Simulation summary

[r²SCAN+rVV10] Ag2Br3 (C2/m): g(E_F) = 0.57 per eV per atom
[HSE] LiPuF6 (R-3): computed smallest direct band-gap energy E_g,dir = 3.75 eV